monoclinic zirconium dioxide, H–O defect pair (H<sub>i</sub>–O<sub>i</sub>), charge 0, spin 1/2, about C1 symmetry, nucleus: O with 3 Zr at 2.04 to 2.13 Å, 2.38 Å from the atom with the most spin / r2SCAN on HSE06 geometries (remark: this charge is never the stable one; in a test radical the isotropic part was over 25% off the all-electron value) / ¹⁷O A<sub>iso</sub>: -27.3 MHz / anisotropic ¹⁷O hyperfine coupling constant b (A∥ = a + 2b): -14.1 MHz
gas-phase reaction Hf(CH3O)3Cp + SiH3OH → Hf(OSiH3)(CH3O)3 + CpH, second reactant: a molecular model of a lone silanol, in its smallest model; surface modeled: silica / transition-state theory with Eckart tunneling on PW6B95-D3(BJ)//ωB97X-D3(BJ) (remark: not checked against measurements) / log₁₀ of the rate coefficient in cm³ molecule⁻¹ s⁻¹ at 100 °C in the high-pressure limit: -22.2 / log₁₀ of the rate coefficient in cm³ molecule⁻¹ s⁻¹ at 200 °C in the high-pressure limit: -20.8 / log₁₀ of the rate coefficient in cm³ molecule⁻¹ s⁻¹ at 300 °C in the high-pressure limit: -19.9 / log₁₀ of the rate coefficient in cm³ molecule⁻¹ s⁻¹ at 400 °C in the high-pressure limit: -19.2
Ni (space group Fm-3m), Ru on Ni's site next to a vacancy of Ni, in the lowest form on its migration path / DFT-PBEsol (remark: a rival form or path lies close; the same calculation in RPBE missed its lab check) / lowest eigenvalue of the elastic dipole tensor (positive for lattice expansion): 0.2 eV / P<sub>2</sub>, elastic dipole tensor eigenvalue with P<sub>1</sub> ≤ P<sub>2</sub> ≤ P<sub>3</sub> (positive for expansion): 0.5 eV / elastic dipole tensor, max. principal value (> 0 for expansion): 0.5 eV
amorphous In-Zn oxide (In:Zn = 1:3), O atom (bonded to 1 In and 3 Zn at 1.96 to 2.30 Å), defect-free, quenched sample 3 / HSE06 on r2SCAN geometries (remark: such values missed their lab check; a learned potential made the glass) / NQCC C_Q for ¹⁷O: 1.66 MHz
Ti-site-substituted CaTiO<sub>3</sub> in the perovskite structure (7 Zr per 8 f.u.), single SQS, relaxed to zero stress / HSE06 on r2SCAN+rVV10 geometries (remark: not checked against measurements) / excess energy over a mechanical mixture of 0.125 perovskite CaTiO<sub>3</sub> and 0.875 perovskite CaZrO<sub>3</sub>: 40.0 meV per formula unit
near-interface oxygen vacancy in a-SiO<sub>2</sub>/a-InGaZnO<sub>4</sub>, structural model 2, d<sub>int</sub> = 1.3 Å (in a-InGaZnO<sub>4</sub>, from interface #2) / DFT-HSE06 (remark: one site in one model; shallow levels aren't counted; a lower structure may be missing) / thermodynamically stable charge state for all Fermi levels in the gap of amorphous InGaZnO<sub>4</sub>: 2 e
α-aluminum oxide (space group R-3c), Cu interstitial migration, path: the lowest for long-range travel within one plane, charge +1 / DFT-HSE06 (remark: not checked against measurements) / ΔP<sub>min</sub>, lowest principal value of the transition-state elastic dipole tensor less the orientational average of the ground-state one (P > 0 for expansion): 2.5 eV / ΔP<sub>2</sub> (ΔP<sub>1</sub> ≤ ΔP<sub>2</sub> ≤ ΔP<sub>3</sub>), principal values of the saddle-point elastic dipole minus the orientation-averaged ground-state dipole, positive = expansive: 6.0 eV / ΔP<sub>max</sub>, largest principal elastic dipole of the transition state after subtracting the orientation-averaged ground-state dipole (positive for dilatation of the crystal): 11.3 eV
Si(100) 2×1 with both atoms of every dimer bearing one F, etch step (*Ge)2SiF2 → the surface without it + SiF2(g) (SiF2 leaving; once the site has reacted with 1 F2; Ge in place of three of the site's Si neighbours), in-plane supercell area: 1.18 nm2 / HSE06-D3(BJ)//r2SCAN+rVV10 (remark: r2SCAN+rVV10 missed its lab check on desorption) / reaction energy to the separated products: 2.97 eV / energy of the desorbed gaseous product relative to its adsorbed state: 0.44 eV
PtAl (space group P213), stoichiometric crystal / RPBE + transition-state theory with r2SCAN vibrations (remark: the same calculation in r2SCAN missed its lab check on diffusion in compounds; a lower path may exist) / diffusion activation energy Q of Al for net transport, not tracer diffusion, at 300 °C: 2.45 eV / base-10 logarithm of the net-transport diffusion coefficient of aluminum, as distinct from its tracer value, in cm²/s at 100 °C: -34.2 / base-10 logarithm of the net-transport diffusion coefficient of aluminum, as distinct from its tracer value, in cm²/s at 300 °C: -22.6 / base-10 logarithm of the net-transport diffusion coefficient of aluminum, as distinct from its tracer value, in cm²/s at 400 °C: -19.4
the gas-phase protolysis SiHCl3 + N2H4 → SiHCl2NHNH2 + HCl / transition-state theory with Eckart tunneling on ωB97M-V//ωB97X-D3(BJ) (remark: this method missed its lab check on rates) / log10(k<sub>∞</sub>/k<sub>coll</sub>) at 100 °C: -10.7 / log10(k<sub>∞</sub>/k<sub>coll</sub>) at 200 °C: -9.5 / log10(k<sub>∞</sub>/k<sub>coll</sub>) at 300 °C: -8.8 / log10(k<sub>∞</sub>/k<sub>coll</sub>) at 400 °C: -8.2
hydrolysis of the Ge–F bond of Ge(OH)<sub>3</sub>-F in water, associative mechanism, in pure water, 3 extra water molecules treated explicitly / ωB97M-V/SMD//B3LYP-D4 (remark: this method missed its lab check) / effective activation Gibbs energy at 25 °C (maximum rise above the lowest preceding minimum, reactants included): 40.3 kJ/mol / log10 of the Eyring rate constant per bond (s⁻¹) in pure water at 25 °C: 5.7
HF on a NiSi(010) surface terminated by both Ni and Si atoms (indexed with b < a < c) / r2SCAN+rVV10//rev-vdW-DF2 (remark: the same calculation in rev-vdW-DF2 missed its lab check) / adsorption energy E<sub>ads</sub> (negative = bound): -0.28 eV
monoclinic IGZO (InGaZnO<sub>4</sub>) (space group P2/m), Sn–Zn defect pair (Sn<sub>In</sub>–Zn<sub>Ga</sub>), Ga and Zn ordered in rows, charge +1, spin 1/2, on the In site with 6 O at a mean 2.19 Å, about Cs symmetry, nucleus: Sn with 6 O at 2.07 to 2.11 Å, part of the defect, 5.81 Å from the atom with the most spin / PBEsol on HSE06 geometries (remark: not a gapped ground state in this method; the isotropic part lacks core polarization) / a<sub>iso</sub>(¹¹⁹Sn): 16.1 MHz / A<sub>dip</sub>(¹¹⁹Sn) (A∥ = A<sub>iso</sub> + 2A_dip): -0.32 MHz
IrAl (space group Pm-3m), interstitial N, under 1 bar of N2, if no compound forms / RPBE on rescaled r2SCAN geometries (remark: not checked against measurements; the real crystal is probably full of vacancies, unlike this ideal one) / common logarithm of the equilibrium N-to-host atom ratio in solid solution at 100 °C: -49.1 / common logarithm of the equilibrium N-to-host atom ratio in solid solution at 400 °C: -28.9 / common logarithm of the equilibrium N-to-host atom ratio in solid solution at 800 °C: -19.4
β-gallium(III) oxide (space group C2/m), interstitial Mn / DFT-HSE06 (remark: a lower state may be missing; a further charge may be stable; this method missed its lab check) / q<sub>max</sub> (stable charge states): 4 e / lowest stable charge state q: 0.00 e
gaseous TiCp(NH2)2, name: diamido(cyclopentadienyl)titanium / ωB97X-D3(BJ) / stockholder (Hirshfeld) charge on Ti: 0.40 e / total Hirshfeld charge of the cyclopentadienyl group: -0.03 e / stockholder (Hirshfeld) charge on each amido group: -0.19 e / Ti Hirshfeld spin population: 0.94 / Cp spin population (Hirshfeld): 0.06 / ρ<sub>spin</sub>(Hirshfeld) per NH₂ ligand: 0.00
gas-phase ligand-exchange reaction TaF<sub>5</sub> + BCl<sub>3</sub> → TaClF<sub>4</sub> + BCl<sub>2</sub>F / ωB97X-D3(BJ) / entropy of the singlet transition state for step 2 of 2 relative to the separated reactants at 298 K and 1 bar: -169.5 J/(mol K) / ZPE correction to the TS enthalpy relative to the isolated reactants (singlet surface, step 2 of 2): 2.7 kJ/mol
phosphorus-doped oxide (PSG) with 1 P per 8 Si (Si<sub>32</sub>P<sub>4</sub>O<sub>74</sub> cell), one He atom / PBE0-D3(BJ) on r2SCAN+rVV10 geometries (remark: not checked against measurements; the glass is a bond-switching model) / permeation energy barrier ΔE<sub>perm</sub> (top of the easiest pathway through the glass, with the free gas as zero), median value for 5 cells: 0.18 eV / median E<sub>a</sub> for diffusion (highest transition state on the easiest route through the glass vs. the most stable site, n = 5 cells): 0.23 eV
gaseous AsHCl2 / PBE0-D3(BJ) / interatomic distance between the central arsenic atom and the hydrogen atom of the ligand: 1.527 Å / interatomic distance between the central arsenic atom and the chlorine atom of the ligand: 2.175 Å / q<sub>IAO</sub> of the central As: 0.59 e / Bader partial charge on the As centre: 1.21 e
an O vacancy with added S near the interface of amorphous Al2O3 on amorphous InGaZnO4, 5.1 Å into the amorphous Al2O3 from interface 1 / DFT-r2SCAN (remark: one site in one model; a nearby site is lower; a lower state of another sort isn't counted; a lower structure may be missing; includes a wider rearrangement of the stack; not checked against measurements) / E<sub>b</sub>(S) at E<sub>F</sub> = E<sub>V</sub> of a-InGaZnO<sub>4</sub> (vs. free S atom, E<sub>b</sub> > 0 means bound): 3.35 eV
β-phase Si<sub>3</sub>N<sub>4</sub>(0001) with surface group densities of 6.0 nm⁻² (NH<sub>2</sub>) and 6.0 nm⁻² (NH), reaction N-WCl4* + NH3 → N-WCl3(NH2)* + HCl (co-reactant's ligand exchange; following N-H* + WCl5 → N-WCl4* + HCl; the grafted W is bonded to one N of the surface; one surface proton has also moved), 1.50 nm² simulation cell / ωB97M-V//r2SCAN+rVV10 (remark: not checked against measurements) / adsorption energy prior to reaction, negative for binding: -1.00 eV / overall reaction energy, from separated reactants to separated products: 0.74 eV / E(separated products, best site found) − E(separated reactants): 0.57 eV / energy of the adsorbed products relative to the separated reactants, before desorption: 0.25 eV / energy needed to release the adsorbed product into the gas phase: 0.49 eV
Mg substituting for Mo in free-standing monolayer 2H-MoTe<sub>2</sub> / rev-vdW-DF2 (remark: such values missed their lab check) / (-1/-2) level relative to the valence band maximum: 1.29 eV / (-1/-2) level's depth below the conduction band minimum: -0.18 eV / (-1/-2) transition level referenced to vacuum: -3.79 eV
the gas-phase dissociation (CH2SiCl2)2 → C2H3Cl4Si2 (SMILES Cl[Si]1(Cl)[CH][Si](Cl)(Cl)C1) + H, parent molecule: 1,1,3,3-tetrachloro-1,3-disilacyclobutane / PBE0-D3(BJ)//ωB97X-D3(BJ) (remark: not checked against measurements) / BDE(0 K): 4.11 eV
interstitial hydrogen in amorphous indium zinc oxide (In:Zn = 1:2), charge -1, with H bonded to Zn at 1.87 Å, In at 1.92 Å, Zn at 1.93 Å, and 2.52 Å from the nearest O / DFT-r2SCAN (remark: a learned potential made the glass; this method's wavenumbers just missed their lab check) / highest harmonic vibrational frequency of H: 1293 cm^-1 / net charge on H by Bader partitioning: -0.47 e